DFT results

| formula | space group | case | theory | remark | result |
|---|---|---|---|---|---|
| beta-trisilicon tetranitride | - | As dopant on a N site, N site with Si coordination number 3 and average bond distance 1.74 Å, supercell moment 1 μB for charge -1, 0 μB for charge -2, metastable atomic arrangement for charge -2 | DFT-r2SCAN | one charge is never the lowest (negative U); such values missed their lab check | relaxation energy in charge state -1, from the equilibrium geometry of charge state -2 1.86 eV; Huang–Rhys factor S for relaxation in charge state -1 from the geometry of charge state -2 40; energy of the effective phonon mode at charge -1, 1D configuration coordinate for the -1/-2 transition 43 meV; relaxation energy in charge state -2, from the equilibrium geometry of charge state -1 1.34 eV; Huang–Rhys factor S for relaxation in charge state -2 from the geometry of charge state -1 25; energy of the effective phonon mode at charge -2, 1D configuration coordinate for the -1/-2 transition 49 meV |
| beta-Ga2O3 | C2/m | Te on O's site, on the O site with 3 Ga neighbours at a mean 1.91 Å, net spin 0 μB at charge +6 and 1 μB at charge +5, in a metastable form at charge +6 | DFT-r2SCAN | it has rearranged away from the named sites; the same atoms are lower as another defect; one charge is never the lowest (negative U); an unsure charge correction; such values missed their lab check | relaxation energy in charge state +6, from the equilibrium geometry of charge state +5 1.62 eV; Huang–Rhys factor S for relaxation in charge state +6 from the geometry of charge state +5 36; energy of the effective phonon mode at charge +6, 1D configuration coordinate for the +6/+5 transition 40 meV; relaxation energy in charge state +5, from the equilibrium geometry of charge state +6 1.52 eV; Huang–Rhys factor S for relaxation in charge state +5 from the geometry of charge state +6 45; energy of the effective phonon mode at charge +5, 1D configuration coordinate for the +6/+5 transition 30 meV |
| α-aluminum(III) oxide | R-3c | Ru dopant on an Al site, spin state with total moment 1 μB for defect charge -2 and 2 μB for defect charge -3, metastable form of the defect at charge -2 | DD-r2SCAN | one charge is never the lowest (negative U); such values missed their lab check | relaxation energy in charge state -2, from the equilibrium geometry of charge state -3 1.76 eV; Huang–Rhys factor S for relaxation in charge state -2 from the geometry of charge state -3 47; energy of the effective phonon mode at charge -2, 1D configuration coordinate for the -2/-3 transition 32 meV; relaxation energy in charge state -3, from the equilibrium geometry of charge state -2 1.98 eV; Huang–Rhys factor S for relaxation in charge state -3 from the geometry of charge state -2 55; energy of the effective phonon mode at charge -3, 1D configuration coordinate for the -2/-3 transition 31 meV |
| diamond-cubic Ge | Fd-3m | Cr on Ge's site, net spin 2 μB at charge 0 and 3 μB at charge -1 | HISS | may be a broken-symmetry spin state; such values missed their lab check | relaxation energy in charge state 0, from the equilibrium geometry of charge state -1 0.14 eV; Huang–Rhys factor S for relaxation in charge state 0 from the geometry of charge state -1 13; energy of the effective phonon mode at charge 0, 1D configuration coordinate for the 0/-1 transition 11 meV; relaxation energy in charge state -1, from the equilibrium geometry of charge state 0 0.13 eV; Huang–Rhys factor S for relaxation in charge state -1 from the geometry of charge state 0 12; energy of the effective phonon mode at charge -1, 1D configuration coordinate for the 0/-1 transition 11 meV |
| monoclinic HfO2 | P21/c | Nb on Hf's site, net spin 1 μB at charge 0 and 2 μB at charge -1 | DFT-r2SCAN | such values missed their lab check | relaxation energy in charge state 0, from the equilibrium geometry of charge state -1 0.83 eV; Huang–Rhys factor S for relaxation in charge state 0 from the geometry of charge state -1 15; energy of the effective phonon mode at charge 0, 1D configuration coordinate for the 0/-1 transition 48 meV; relaxation energy in charge state -1, from the equilibrium geometry of charge state 0 0.77 eV; Huang–Rhys factor S for relaxation in charge state -1 from the geometry of charge state 0 14; energy of the effective phonon mode at charge -1, 1D configuration coordinate for the 0/-1 transition 46 meV |
| 4H-carborundum | P63mc | pair made of a C-site vacancy and a C-site vacancy, at the h site of C and the k site of C, spin moment 1 μB in charge state +3 and 0 μB in charge state +2 | HISS | the pair isn't bound at some charges; such values missed their lab check | relaxation energy in charge state +3, from the equilibrium geometry of charge state +2 0.66 eV; relaxation energy in charge state +2, from the equilibrium geometry of charge state +3 0.75 eV |
| alpha-quartz silicon(IV) oxide | - | Se dopant on an O site, spin state with total moment 2 μB for defect charge +2 and 1 μB for defect charge +1, metastable form of the defect at charge +1 | DFT-HSE06 | the spin is unsure; such values missed their lab check | relaxation energy in charge state +2, from the equilibrium geometry of charge state +1 1.05 eV; Huang–Rhys factor S for relaxation in charge state +2 from the geometry of charge state +1 31; energy of the effective phonon mode at charge +2, 1D configuration coordinate for the +2/+1 transition 25 meV; relaxation energy in charge state +1, from the equilibrium geometry of charge state +2 1.08 eV; Huang–Rhys factor S for relaxation in charge state +1 from the geometry of charge state +2 33; energy of the effective phonon mode at charge +1, 1D configuration coordinate for the +2/+1 transition 25 meV |
| zinc-blende SiGe | F-43m | Rh on Si's site, an ordered alloy, net spin 1 μB at charge 0 and 0 μB at charge -1 | DFT-r2SCAN | the same atoms are lower as another defect; such values missed their lab check | relaxation energy in charge state 0, from the equilibrium geometry of charge state -1 0.17 eV; Huang–Rhys factor S for relaxation in charge state 0 from the geometry of charge state -1 16; energy of the effective phonon mode at charge 0, 1D configuration coordinate for the 0/-1 transition 10 meV; relaxation energy in charge state -1, from the equilibrium geometry of charge state 0 0.13 eV; Huang–Rhys factor S for relaxation in charge state -1 from the geometry of charge state 0 11; energy of the effective phonon mode at charge -1, 1D configuration coordinate for the 0/-1 transition 12 meV |